DFT results

transition-state theory on r2SCAN+rVV10 run on amorphous Al2O3 with 7.2 OH per 100 Å² of surface, WF6 adsorbed on a full inhibitor layer of acetic acid (bound by AcOH + OH* → C2H3O2* + H2O; 5.4 per nm²), less one molecule per cell,, cell footprint 1.11 nm², gas pressure set to 10 Pa (remark: not checked against measurements; one patch of a glass that a learned potential made; the reference layer relaxed to a lower form; the slab has a lower form; with estimated vibrations) finished: log10(equilibrium coverage) of the molecularly adsorbed species at 400 °C, as a fraction of sites and with reactions neglected = -8.4